compound	case	functional	remark	thermochemical onset at 0 K [eV]
gas-phase dissociative electron attachment e⁻ + GaH(OtBu) → GaH + OtBu⁻	-	PBE0-D3(BJ)//ωB97X-D3(BJ)	not checked against measurements	0.72
gas-phase dissociative ionization e⁻ + MeCH=NH → CH2CHNH⁺ (rearranged) + H + 2 e⁻	parent molecule: ethanimine	B2GP-PLYP-D3(BJ)//ωB97X-D3(BJ)	this method's mean absolute error is over its lab check's limit	12.01
the gas-phase ion-pair formation e⁻ + SiH(OEt) → Si(OEt)⁺ + H⁻ + e⁻	-	CCSD(T)//ωB97X-D3(BJ)	not checked against measurements	8.55
electron-induced heterolytic cleavage AlFI₂ → AlFI⁺ + I⁻ in the gas phase	-	r2SCAN-D4//ωB97X-D3(BJ)	not checked against measurements	8.22
gas-phase dissociative ionization e⁻ + TaF5(py) → TaF4(py)⁺ + F + 2 e⁻	py: pyridine	PBE0-D3(BJ)//ωB97X-D3(BJ)	not checked against measurements	12.13
reaction ZrF₂Cl(g) + e⁻ → ZrFCl(g) + F⁻(g)	-	CCSD(T)//ωB97X-D3(BJ)	not checked against measurements	3.61
gas-phase dissociative ionization e⁻ + BMeF2 → BMeF⁺ + F + 2 e⁻	-	B2GP-PLYP-D3(BJ)//ωB97X-D3(BJ)	not checked against measurements	14.24
gas-phase dissociative ionization e⁻ + Hacnac → CH3NHC(CH2)CHC(O)CH3⁺ (rearranged) + H + 2 e⁻	parent molecule: 4-methylamino-3-penten-2-one	B2GP-PLYP-D3(BJ)//ωB97X-D3(BJ)	this method's mean absolute error is over its lab check's limit	10.79
gas-phase dissociative electron attachment e⁻ + GeMe3(OSiH3) → GeMe2(OSiH3)⁻ + CH3	-	ωB97M-V//ωB97X-D3(BJ)	not checked against measurements	1.59
appearance of O⁺ from gaseous MoO₂(OH)₂ under electron impact (co-products: MoO(OH)₂ + 2 e⁻)	-	ωB97M-V//ωB97X-D3(BJ)	not checked against measurements; a ground state's spin is unsure	20.07
gas-phase dissociative electron attachment e⁻ + Ga(CH2Ph)Cl2 → GaCl2⁻ + CH2Ph	-	r2SCAN-D4//ωB97X-D3(BJ)	not checked against measurements	-0.54
the gas-phase dissociative ionization e⁻ + CFBrI → CBrI + F⁺ + 2 e⁻	-	ωB97M-V//ωB97X-D3(BJ)	not checked against measurements	21.76
electron-induced heterolytic cleavage HfO(OH) → Hf(OH)⁺ + O⁻ in the gas phase	-	PBE0-D3(BJ)//ωB97X-D3(BJ)	not checked against measurements	12.45
the gas-phase dissociative ionization e⁻ + GeCl3(SMe) → GeCl3⁺ + SMe + 2 e⁻	-	B2GP-PLYP-D3(BJ)//ωB97X-D3(BJ)	not checked against measurements	11.54
gas-phase dissociative ionization e⁻ + InMe(NMe2) → In(NMe2)⁺ + CH3 + 2 e⁻	-	B2GP-PLYP-D3(BJ)//ωB97X-D3(BJ)	not checked against measurements	7.55
gas-phase dissociative electron attachment e⁻ + TaCl4(dmp) → TaCl4 + dmp⁻	dmp: 3-dimethylaminopropyl	ωB97M-V//ωB97X-D3(BJ)	not checked against measurements	3.17
gas-phase dissociative ionization e⁻ + Hf(OMe)3(SMe) → Hf(OMe)2(SMe)⁺ + OCH3 + 2 e⁻	-	B2GP-PLYP-D3(BJ)//ωB97X-D3(BJ)	not checked against measurements	11.26
the gas-phase dissociative ionization e⁻ + HfOBr2 → HfBr2 + O⁺ + 2 e⁻	-	r2SCAN-D4//ωB97X-D3(BJ)	not checked against measurements	21.20
gas-phase dissociative ionization e⁻ + GaMe(iPr) → GaMe + iPr⁺ + 2 e⁻	-	r2SCAN-D4//ωB97X-D3(BJ)	not checked against measurements	8.43
gas-phase dissociative ionization e⁻ + As(vinyl)3 → As(vinyl)2⁺ + C2H3 + 2 e⁻	-	PBE0-D3(BJ)//ωB97X-D3(BJ)	not checked against measurements	10.15
gas-phase electron-impact dissociative ionization e + TaO(NH₂)₃ → TaO(NH₂)₂⁺ + NH₂ + 2e	-	r2SCAN-D4//ωB97X-D3(BJ)	not checked against measurements	11.37
the gas-phase dissociative electron attachment e⁻ + Ir(SiH3)(CO) → Ir(CO)⁻ + SiH3	-	r2SCAN-D4//ωB97X-D3(BJ)	not checked against measurements	1.57
the gas-phase dissociative ionization e⁻ + SbCl2I → SbCl2 + I⁺ + 2 e⁻	-	ωB97M-V//ωB97X-D3(BJ)	not checked against measurements	12.34
gas-phase dissociative ionization e⁻ + TaCl4(OSiMe3) → TaCl3(OSiMe3) + Cl⁺ + 2 e⁻	-	PBE0-D3(BJ)//ωB97X-D3(BJ)	not checked against measurements	16.97